Calculated properties

Calculations on aqueous-phase Si–C scission by HF2⁻ in the SiF3-CH2Si(OH)3 cluster model of SiC or SiCO (associative attack at 1 molar etchant, with 3 more water molecules included explicitly) with r²SCAN-D4/SMD//B3LYP-D4 (remark: this method missed its lab check; the change with temperature is unreliable) yield a log10(k_Eyring/s⁻¹) per bond at 80 °C with 1 mol/L etchant of -1.0.
Calculations on one Ar atom in amorphous LaAlO3 (at one cell's bottleneck, in a ring of 4 Al, 2 La and 6 O atoms, centred 1.13 Å from the nearest atom of the undisturbed glass, closest contact Ar to O 2.59 Å, at the transition state) with r²SCAN+rVV10 (remark: a learned potential made the glass; bonds of the glass change) yield a QTAIM charge of Ar of -0.05 e, a maximum displacement magnitude among the glass matrix atoms of 2.07 Å, a glass strain energy of 2.53 eV and a strain energy not recovered on removing the gas of 0.80 eV.
Calculations on a single Au adatom at a close-packed step of Ta(110) with RPBE (remark: the same calculation in r2SCAN+rVV10 missed its lab check on barriers) yield a hopping activation energy on the upper side of the step, on the terrace of 0.349 eV, a diffusion barrier for hopping along the lower step edge of 0.348 eV, a downhill hopping barrier across the step, from the upper edge of 0.279 eV, an additional step-edge barrier for hopping down, taken as descent saddle energy minus terrace saddle energy of 0.094 eV, an Eex for descent of the step (from the upper edge) of 0.994 eV and a Schwoebel barrier for exchange at the step edge (descent saddle less terrace saddle) of 0.810 eV.
Calculations on the fcc Ir Σ9 (114)[1-10] symmetrical tilt grain boundary containing Cl (solute coverage of 0.8 nm⁻²) with DFT (PBEsol) (remark: the same calculation in r2SCAN missed its lab check; a lower structure may exist) yield a lowest segregation energy E_seg,min with respect to the most stable solute site in bulk Ir (negative if bound) of -2.08 eV.
Calculations on P on Si's site with added H near the interface of SiO2 on the polar faces of 4H-SiC (0.8 Å into the 4H-SiC from interface 1, the Si face, (0001), of 4H-SiC against SiO2) with r2SCAN meta-GGA (remark: one site in one model; this method missed its lab check) yield a Si-H bond distance, charge state +1 of 1.482 Å, a harmonic-approximation Si-H stretch wavenumber ν̃ at q = +1 of 2219 cm⁻¹, an anharmonic Si-H stretch LVM frequency, charge state +1 of 2153 cm⁻¹, a harmonic ν̃(Si–D) for defect charge +1 of 1597 cm⁻¹ and a Si-D stretch frequency including anharmonicity, defect charge +1 of 1562 cm⁻¹.
With r²SCAN+rVV10, we obtain for the reaction O-H* + SiH2(NHtBu)2 → O-SiH2(NHtBu)* + tBuNH2 (first ligand exchange) on hydroxylated monoclinic HfO2(-111), with 2.3 terminal OH and 2.3 bridging OH per nm² (1.31 nm² cell) (remark: a more strongly bound state lies off this path; the gas binds more strongly elsewhere, from where a barrier would be higher) a vibrational zero-point contribution to the adsorption energy ΔE_ads in the pre-reaction complex of 0.03 eV.
Calculations on atomic O on the N-terminated ε-TaN(10-11) surface (O areal density 1.2 nm⁻², minimum-energy site) with rev-vdW-DF2 yield a maximum relaxation distance of any host atom of 0.08 Å and an energy cost of distorting the host lattice of 0.18 eV.
With harmonic transition-state theory on r²SCAN+rVV10//rev-vdW-DF2, we obtain for the reaction Al(CH3)3* → Al(CH3)2* + CH3* on Al/Rh-terminated RhAl(110) precovered with 11.9 F per nm² (1.01 nm² cell) (remark: the same calculation in rev-vdW-DF2 missed its lab check on clean surfaces' barriers; the layer has a lower arrangement that the search missed; the saddle has no imaginary mode on a rigid slab; the surface itself rearranges; counts from the reactant's rearranged layer; may include a further rebuilding of the surface; may be too fast, as any rise to the separated fragments isn't counted) a log10 of the reactive uptake coefficient at 300 °C, excluding site blocking by the layer of 0.0.
With HSE06 hybrid DFT, we obtain for Co incorporated on the Hf sublattice in HZO (space group Pc) (polar orthorhombic phase, Hf and Zr in alternate (001) planes, charge -3, spin 1, about C1 symmetry, nucleus: Co with 3 O at 2.02 to 2.09 Å, part of the defect and with the most spin) (remark: not checked against measurements) an e²Qq/h (⁵⁹Co) of 43.1 MHz and a quadrupole asymmetry parameter of 0.89.
With DFT (PBEsol), we obtain for Co-substituted ZnO in the layered hexagonal phase, kept flat, with Co at 8.33% cation-site occupancy (fully relaxed, single Zn44Co4O48 SQS) (remark: not checked against measurements; a structure has almost no gap, so the k-mesh may be too coarse) a relative energy with respect to the wurtzite phase of 121.4 meV per formula unit.
With RPBE on rescaled r²SCAN geometries, we obtain for an additional B atom in a-Ti35Al15N50 (mean of the supercells, without zero-point correction) (remark: not checked against measurements; the glass itself settled at a site, which makes this unsure; a most stable site has a host atom moved to another place, and a lower one may have been missed; a site's energy may be too low, if the glass itself settled; a cell of the glass isn't fully settled; a learned potential made the glass) an E_sol per atom at the most stable site, α-rhombohedral B reference of -0.46 eV.
Calculations on one N2 molecule in HfAl2O5 (amorphous) (site of lowest insertion energy in one supercell, nearest atom of the unperturbed glass 2.13 Å from its center, tightest contact N–Al 2.20 Å) with PBE0-D3(BJ) on r²SCAN+rVV10 geometries (remark: not checked against measurements; a learned potential made the glass; bonds of the glass change; for the intact gas, which may also react with the glass) yield an E(host + dissolved gas) − E(host) − E(free gas) of 1.85 eV.
With r2SCAN meta-GGA, we obtain for substitutional O on the C site at the C core of a Lomer dislocation in silicon carbide (space group F-43m) (Burgers vector 1/2⟨110⟩, line along ⟨110⟩, glide plane (001), core structure: 5/7 ring, one defect per 12.3 Å of line) (remark: this method missed its lab check in Si; may be much too strong, as the cell's other dislocations add to the shear; the crystal between the cell's cores is strongly sheared) a binding energy to the dislocation in charge state +2 (positive = attractive) of 1.17 eV, a binding energy to the dislocation in charge state +1 (positive = attractive) of 1.53 eV and a binding energy to the dislocation in charge state 0 (positive = attractive) of 1.79 eV.
With r²SCAN on HSE06 geometries, we obtain for B on Si's site next to Mg on Si's site in β-Si3N4 (space group P63/m) (charge -2, spin 1/2, about Cs symmetry, nucleus: Si with 4 N at 1.72 to 1.74 Å, 3.36 Å from the atom with the most spin, mean of 2 alike) an atomic spin population (Voronoi partitioning) of 0.000 electrons.
With r2SCAN meta-GGA, we obtain for an In vacancy near the interface of HfO2 on In-terminated InAs(001) (6.7 Å into the InAs from interface 2, the lower cation-terminated (001) face of InAs against HfO2, at a site bonded to 4 As) (remark: one site in one model; one charge is only metastable; a broken-symmetry spin state; the same calculation in HSE06 missed its lab check) a (-1/-2) charge transition level above the VBM of InAs of 0.07 eV.
With PBEsol on HSE06 geometries, we obtain for the Zr–Al complex (Zr_Y–Al_Y) in cubic yttrium oxide (charge 0, spin 1/2, on the Y site with 6 O at a mean 2.28 Å and the Y site with 6 O at a mean 2.28 Å, about C1 symmetry, nucleus: Y with 6 O at 2.26 to 2.34 Å, 3.85 Å from the atom with the most spin) (remark: hardly checked against measurements for such a metal; the orbital term is left out, and may be large; the isotropic part lacks core polarization) an isotropic hyperfine constant a of yttrium-89 of -26.5 MHz and an anisotropic ⁸⁹Y hyperfine parameter b (A∥ = a + 2b) of -0.90 MHz.
With rev-vdW-DF2 + harmonic transition-state theory, we obtain for inward transport of atomic oxygen at the IrSi (011) facet terminated by silicon (cell convention b < a < c, the least tightly bound atom in a 10.2 O/nm² overlayer (8 per cell), the others kept adsorbed, most stable site on the surface → most stable site with depth d ≤ 2.15 Å) (remark: not checked against measurements; the layer reconstructs the surface, and other reconstructions may be lower; a whole plane shifted sideways, so it may depend on the slab's size; the highest saddle may be that of a move along the surface; the saddle leads to a state with a displaced host atom) a common logarithm of the first-order rate constant (s⁻¹) at 200 °C of -16.3, a common logarithm of the first-order rate constant (s⁻¹) at 300 °C of -11.1 and a common logarithm of the first-order rate constant (s⁻¹) at 400 °C of -7.5.
With r²SCAN + harmonic transition-state theory, we obtain for B migration by the interstitial mechanism in Hf (space group P63/mmc) (in the fastest direction, within the (001) plane, under 1 bar each of B2H6 and H2, as if the solution stayed dilute and no compound formed) (remark: this method missed its lab check on diffusivities; beyond the dilute limit, so only a formal value) a log10 permeability in atoms/(m·s) at 100 °C of 9.0, a log10 permeability in atoms/(m·s) at 400 °C of 17.6 and a log10 permeability in atoms/(m·s) at 800 °C of 21.7.
With ωB97X-D3(BJ), we obtain for the formation of Nb((CH3)3CNH)(N(CH3)2)3(CH3O) from Nb((CH3)3CN)(N(CH3)2)3 and CH3OH in the gas phase a Hirshfeld charge at the Nb center of the product of 0.87 e.
Calculations on the band of the O-H stretch of hydrogen-bonded OH bonded to Si (the higher in wavenumber of 2 such; one mode per cell) at the reacting site before the step Ta-O-H* + HfCl4 → Ta-O-HfCl3* + HCl (earlier: TaCl5 binds at O-H and loses Cl as HCl, then H2O replaces the grafted group's Cl with OH, releasing HCl (four times)) on alpha-cristobalite SiO2 (101) surface carrying 4.9 × 10¹⁴ single silanols/cm² (supercell cross-section 1.6 nm²) with rev-vdW-DF2 yield an avg. bond length (stretching bonds) of 0.985 Å.
Calculations on the reaction Si2Cl6* → 2 SiCl3* on Ni-terminated δ-Ni2Si(100) (axes b < a < c) precovered with 1.9 PF3 per nm² (1.05 nm² cell) with rev-vdW-DF2 (remark: not checked against measurements) yield a ΔE_rxn (species adsorbed separately) of -2.13 eV.
Calculations on In on S's site in free-standing monolayer 1T-SnS2 with r²SCAN+rVV10 (remark: the same atoms are lower as another defect; a lower bound, as the guest's own compounds aren't counted; not checked against measurements) yield a neutral defect formation energy under Sn-rich conditions, with μ_In referenced to solid In of 1.58 eV and a neutral defect formation energy under S-rich conditions, with μ_In referenced to solid In of 2.27 eV.
Calculations on Na migration by the interstitial mechanism in MoP (space group P-6m2) with r2SCAN meta-GGA yield a QB(Na, TS) from Bader charge analysis of 0.68 e, a local magnetic moment on Na in the transition state of 0 Bohr magnetons, a transition-state relaxation volume of 17.8 Å^3, a nearest sodium-phosphorus distance at the transition state of 2.25 Å and a nearest sodium-molybdenum distance at the transition state of 2.45 Å.
Calculations on polar orthorhombic (Pca21) HfO2 with Si on 6.25% of the cation sites and Sn on 6.25% of the cation sites (stress-free, one quasi-random Hf28Si2Sn2O64 cell) with r²SCAN+rVV10 (remark: the polar phase is strongly distorted) yield a cell volume normalised by the number of cation sites of 33.35 Å^3 and an average polar anion displacement relative to the fluorite structure of 0.156 Å.
With HSE06 on r²SCAN+rVV10 geometries, we obtain for P42/nmc tetragonal Hf0.5Zr0.5O2 containing 12.5% aluminum and 6.25% tungsten on the metal sites (fully relaxed, single Hf13Zr13Al4W2O64 SQS) (remark: the same calculation in r2SCAN+rVV10 missed its lab check; the tetragonal cell is distorted, and is tetragonal only on average) an energy relative to the polar o-phase (Pca2_1) of -51.7 meV per formula unit.
With DFT-LDA, we obtain for a bilayer of BiTeI (I-Bi-Te from the bottom) on BiTeI (Te-Bi-I from the bottom) in AbC AbC stacking (stacking sequence read from the bottom up, capital letters denote anions) (remark: not checked against measurements) an interlayer spacing d (between the facing atomic planes) of 3.096 Å, a rigid-layer shear mode frequency of 12.1 cm⁻¹ and a layer-breathing phonon frequency with the layers treated as rigid of 23.4 cm⁻¹.
With rev-vdW-DF2, we obtain for the transition state for H penetration into the Sc-terminated ScSi(010) surface (axes c < a < b, the most weakly bound atom of an adsorbed layer of 10.3 H atoms/nm² (6 per cell), with the others left on the surface, between its most stable site on the surface and that up to 2.15 Å deep) a largest H-induced displacement of a host atom (all H atoms in the cell combined) of 0.40 Å and a host-lattice strain energy per cell due to all H atoms of 1.32 eV.
With LAK on r²SCAN geometries, we obtain for a Zn atom (bonded to 4 O at 1.92 to 2.09 Å) in non-crystalline In-Zn oxide of metal composition In:Zn = 1:1 (pristine, quenched model 7) (remark: such values missed their lab check; a learned potential made the glass; the sign means little, as η is near 1) a ⁶⁷Zn C_Q of -22.6 MHz.
Calculations on the Li–Fe complex (Li_Ga–Fe_Ga) in beta-gallium oxide (space group C2/m) (minimum-energy configuration at every charge state) with DD-r²SCAN (remark: not checked against measurements) yield a relaxation volume ΔV_rel of the 0 charge state of 0.0 Å^3.
With r²SCAN+rVV10, we obtain for an I atom (in I3Ti; bonded to Ti, and to Zr of the surface) of reacted TiI4 (split into I3Ti (on O and Zr) and I (on Zr)) on pristine (-111) facet of m-ZrO2 (areal coverage of 0.75 per square nanometer) (remark: other products may be lower) an I-Ti bond distance of 2.76 Å, an interatomic distance of the I-Zr bond (adsorbate to substrate) of 3.10 Å and a height h above the top non-H atom of the adsorbate-free slab of 1.7 Å.
With HSE06 on r²SCAN geometries, we obtain for Na interstitial in a-GeS2 (EF − E_VBM = Eg/2) (remark: not checked against measurements; a learned potential made the glass; the cell was lower at charge 0, which isn't counted; the guest binds to a flaw of the glass in some cells) a stable charge state q of 1 e.
With r²SCAN+rVV10, we obtain for sphalerite-type Zn0.67Mg0.33O with Sr occupying 16.7% of the cation sublattice (fully relaxed, single Zn24Mg16Sr8O48 SQS) an effective coordination number around Zn of 4.0, an average bond length of Zn of 1.984 Å, an effective coordination number around Mg of 4.0, an average bond length of Mg of 1.972 Å, an effective coordination number around Sr of 4.0 and an average bond length of Sr of 2.362 Å.